RPBE predicts that a single Ti adatom on θ-TaN(0001), with a full layer of NH in the places of the next N (remark: the same calculation in r2SCAN+rVV10 missed its lab check on barriers; it has partly or wholly broken a bond of the surface; an idealized termination) has a hopping diffusion barrier in the easiest direction of 1.578 eV.

HSE06 (partly with r2SCAN force constants) + T-matrix and Boltzmann transport predicts that an iron atom occupying a gallium lattice site (FeGa) in monoclinic gallium oxide (Ga octahedral site, q=+1, 2 unpaired spins, no phonon scattering by free carriers, 1E20 cm-3, average over directions) (remark: the same calculation in r2SCAN missed its lab check on dopants that give free carriers; leaves out scattering by the defect's spin or reorientation; the change in the bonds probably reaches beyond the atoms calculated) has a lattice thermal conductivity at 300 K (with only the defect's mass change) of 16.2 W/(m K).

r2SCAN predicts that a carbon–magnesium defect pair (CN–MgAl) in wurtzite aluminum nitride (most stable configuration of each charge state) (remark: the spin is unsure; not checked against measurements) has a relaxation volume (charge 0) of 8.6 Å³, a slope of the formation energy with tensile biaxial strain in the (001) plane (charge 0) of -237 meV/%, a slope of the formation energy with tensile strain under uniaxial stress along [100] (charge 0, minimum over orientations) of -106 meV/% and a slope of the formation energy with tensile strain under uniaxial stress along [100] (charge 0, maximum over orientations) of -42 meV/%.

r2SCAN molecular dynamics predicts that one impact of a neutral 50 eV Ar atom on β-Si₃N₄(0001), 6.0 nm⁻² NH₂ + 6.0 nm⁻² NH, + 2.7 nm⁻² HCl (incident along the normal, on a line that passes 1.67 Å from Cl 1.9 Å above the top and 1.51 Å from H 0.5 Å above the top, slab at 0 K) (remark: not checked against measurements; a longer run might end differently; one trajectory, not a mean) has a relaxed depth of the Ar that stays (below the host's highest atom, negative above it) of 2.8 Å, a distance from the Ar that stays to the nearest H atom (after relaxing) of 2.28 Å, a number of the slab's bonds left broken (between the atoms that remain, after relaxing) of 5 and a number of new bonds in the slab (between the atoms that remain, after relaxing) of 5.

PBEsol gives an isolated Co adatom on Ta(110) whose top layer contains Ir at a fraction of 1/4 (remark: the same calculation in r2SCAN+rVV10 missed its lab check on metal adatoms; the added element's arrangement is assumed) an adsorption energy from the free atom (negative if bound) of -5.218 eV.

HSE06 ΔSCF on r2SCAN geometries gives an oxygen–silicon defect pair (OP–SiIn) in zinc-blende indium phosphide (charge 0, atom: O with 1 Si at 1.62 Å and 1 In at 2.25 Å, part of the defect) (remark: such values missed their lab check; one k-point can split like atoms by about 0.3 eV) a core-level O 1s binding-energy shift (relative to O on P's site at charge +1) of -0.58 eV.

r2SCAN+rVV10 gives hydroxylated α-Al₂O₃(11̄02) with 4.1 terminal OH and 4.1 bridging OH per nm², with SiH₂Cl₂ adsorbed (associative (non-dissociative) adsorption at 0.82 nm⁻²) (remark: at best metastable, as a reacted form is lower in r2SCAN+rVV10) a deformation energy of the surface of 1.77 eV, a deformation energy of the adsorbate of 3.07 eV, an interaction energy of the deformed adsorbate and surface of -6.47 eV, a nonlocal dispersion term of the adsorption energy of -0.50 eV, a zero-point energy change on adsorption of 0.07 eV and a highest harmonic wavenumber of the adsorbate of 2362 cm-1.

r2SCAN ΔSCF on r2SCAN+rVV10 geometries gives a surface Pt atom (bonded to 9 Pt, and to W of the adsorbate; 0.1 Å above the adsorbate-free surface's top heavy atom; Pt-Pt 2.71 to 2.93 Å, Pt-adsorbate W 2.65 Å; one of 2 alike) beside the adsorbed product of the step W(CO)5* → W(CO)4* + CO* (earlier: W(CO)6 dissociates at its bond to CO) on clean (111) surface of platinum (coverage 0.94 × 10¹⁴ cm⁻²) (remark: its lab check passed, but had no case like this; the program warned about the relaxation's electronic state; the product may have lower forms) a core-level Pt 4f7/2 binding energy (from the Fermi level, calibrated to one measured line) of 71.33 eV, a core-level Pt 4f7/2 binding-energy shift (relative to the substrate's own line) of 0.27 eV, an initial-state part of the Pt 4f7/2 shift (relative to the substrate's own line) of 0.01 eV and a final-state (screening) part of the Pt 4f7/2 shift (relative to the substrate's own line) of 0.26 eV.

r2SCAN+rVV10 gives one Kr atom in vitreous GeSe₂ (remark: not checked against measurements; a learned potential made the glass; in some cells one of the path's saddles is unconfirmed, so the barrier may be too low) a barrier to permeation (highest point of the easiest path through the glass, relative to the free gas, median over 5 cells) of 0.93 eV and a barrier to permeation with zero-point energy (highest point of the easiest path through the glass, relative to the free gas, median over 5 cells) of 0.94 eV.

HSE06 predicts that one F atom replacing one O atom in amorphous In-Ga-Zn oxide (In:Ga:Zn atomic ratio 3:1:1) (site: O, original bonds: In 2.12/2.24/2.34/2.37 Å, Fermi level: CBM, reference states: ½F₂ and ½O₂) (remark: a learned potential made the glass; not checked against measurements; one site in one model; includes a lasting rearrangement of the glass) has a formation energy (charge +1) of -1.49 eV.

RPBE//rev-vdW-DF2 gives the reaction 3 Hf(N(CH3)2)3Cp(g) + 3 N2H4(g) → Hf3N4(s) + 3 CpH(g) + 9/2 C2H4(g) + 9 HCN(g) + 15 H2(g) + 2 NH3(g) (remark: this method missed its lab check, putting depositions too far uphill) an electronic reaction energy of 13.09 eV, a reaction free energy with each gas at 1 bar (200 °C) of -9.38 eV, a reaction free energy with each gas at 1 bar (300 °C) of -13.15 eV and a reaction free energy with each gas at 1 bar (400 °C) of -16.92 eV.

r2SCAN on r2SCAN+rVV10 geometries gives a C atom (bonded to 3 H and C) of intact adsorbed EtOH on bare 4H-SiC(11-20) (coverage 0.93 per nm²) (remark: at best metastable, as a reacted form is lower) a Bader charge of C (ground state) of 0.16 e, a Bader charge of C (with the core hole, counting its charge) of -1.10 e and an adsorbate's gain of Bader electrons with the core hole (which overstates the charge transfer) of 0.13.

r2SCAN+rVV10 gives a cluster of 2 tungsten atoms on the (101) face of α-cristobalite SiO₂ bearing 4.9 silicon-hydrogen bonds per square nanometer (most stable isomer lying flat on the surface) a shortest W-W distance within the cluster of 2.12 Å, a shortest distance to a surface H atom of 1.92 Å, a net Bader charge on the cluster of 0.22 e, a net Hirshfeld spin moment on the cluster of 0.3 μB and an adhesion energy against the free cluster frozen in this shape (positive if bound) of 0.85 eV.

optB88-vdW//rev-vdW-DF2 predicts that the reaction Ru(EtCp)(dmpd)* → Ru(EtCp)* + dmpd* on Ru(10-15) precovered with 5.9 O per nm² (1.69 nm² cell, dmpd: 2,4-dimethylpentadienyl) (remark: the same calculation in rev-vdW-DF2 missed its lab check on clean surfaces' barriers; the barrier may be far too high, as the path may not begin at the reactant's lowest pose; the layer rearranges into a higher form than its reference, and a lower one may exist; the search may have missed a lower arrangement of the layer) has an energy of the transition state relative to the gas-phase reactant of -2.67 eV.

PW6B95-D3(BJ)//ωB97X-D3(BJ) (ωB97X-V for some structures) gives the gas-phase protolysis MoHCp(CO)3 + HCOOH → MoH(HCOO)(CO)3 + CpH (remark: the same calculation in ωB97M-V missed its lab check on transition metals' reaction enthalpies) a reaction enthalpy at 298 K of 132.6 kJ/mol.

HSE06 on r2SCAN geometries predicts that an O atom (neighbours Zn at 1.85 Å (which has 3 O), Ga at 1.85 Å (4 O), Zn at 2.00 Å (4 O), Zn at 2.40 Å (4 O); 3.93 Å from the defect) at an O vacancy (charge +2; the missing O was bonded to 1 In and 3 Zn; nearest metals Zn at 2.2 Å, In at 2.3 Å, Zn at 2.3 Å, Zn at 2.9 Å and Zn at 3.7 Å) in In-Ga-Zn oxide (amorphous, 5:1:6 metal atomic ratio) (remark: such values missed their lab check; a learned potential made the glass; includes a lasting rearrangement of the glass) has a quadrupole coupling C_Q of ¹⁷O of -3.35 MHz and a field-gradient asymmetry η of 0.36.